DFT (r2SCAN) gives a neutral Zr vacancy (12-fold site) in Zr6GaBi2 [P-62m] (27-atom cell, from the pure elements) an E_form of 2.60 eV.
DFT-LDA gives the neutral Hᵢ defect in PbSnSTe [P-1] (32-site supercell, all Δμ = 0 relative to the elemental phases) (remark: doubtful: it includes the strain energy of another functional's geometry) an E_form of 0.39 eV.
DFT (r2SCAN) predicts that the neutral Mo_Co defect in MoCoNi₂Si₅ [I-4m2] (45-site supercell, all Δμ = 0 relative to the elemental phases) has an E_form of 2.19 eV.
DFT (PBEsol) predicts that the neutral V_Pd defect in Y₅PdCu₄ [P4/mmm] (40-site supercell, all Δμ = 0 relative to the elemental phases) has an E_form of 2.17 eV.
DFT (PBEsol) predicts that the neutral V_Cu defect in NiCuAl [I4mm] (27-site supercell, all Δμ = 0 relative to the elemental phases) has an E_form of 0.85 eV.
r2SCAN+D3(BJ) predicts that a neutral C vacancy (site 1 of 3) in Ti3Nb2Al2C3 [R3m] (40-atom cell, from the pure elements) has an E_form of 2.70 eV.
hybrid DFT (HSE06) predicts that the neutral V_Ta defect (site 1 of 2) in ordered Ta₀.₃₇₅Nb₀.₆₂₅P [P1] (32-site supercell, all Δμ = 0 relative to the elemental phases) (remark: doubtful: it includes the strain energy of another functional's geometry) has an E_form of 5.24 eV.
DFT (PBEsol) predicts that the neutral Ca_Pd defect in Ca₂Pd₆Sn [P-3] (27-site supercell, all Δμ = 0 relative to the elemental phases) has an E_form of 0.04 eV.
rVV10 gives the neutral V_Cd defect (next to 2 Se and 2 Te) in ordered Mg₀.₅Cd₀.₅Se₀.₇₅Te₀.₂₅ [Cm] (32-site supercell, all Δμ = 0 relative to the elemental phases) (remark: doubtful: it includes the strain energy of another functional's geometry) an E_form of 2.43 eV.
r2SCAN+SOC predicts that the neutral V_N defect (next to 1 Ti and 5 Zr) in ordered Zr₀.₇₅Ti₀.₂₅N [Cmmm] (32-site supercell, all Δμ = 0 relative to the elemental phases) has an E_form of 3.47 eV.
DFT (r2SCAN) gives a neutral Fe vacancy (14-fold site) in Fe12B5Si [Immm] (36-atom cell, from the pure elements) (remark: doubtful: the cells may differ in a second way, such as a distortion that only some of them made, so their differences needn't come from the stated change) an E_form of 1.62 eV.
DFT (PBEsol) gives the neutral V_In defect (next to 12 Sr) in Sr₇In₃O₂ [P2/m] (24-site supercell, all Δμ = 0 relative to the elemental phases) an E_form of 2.35 eV.